DFT results

Task: estimate the at 1550 nm, r2SCAN carried to HSE06's gap by Miller's rule result for cuprous aluminum chloride (space group I-4, tetragonal) (wavelength: 1550).
Answer: largest phase-matched effective d at 1550 nm 1.28 pm/V, phase-matched d²/n³ at 1550 nm 0.357 pm²/V², powder's d at 1550 nm 1.20 pm/V and largest d for like polarisations at 1550 nm 1.64 pm/V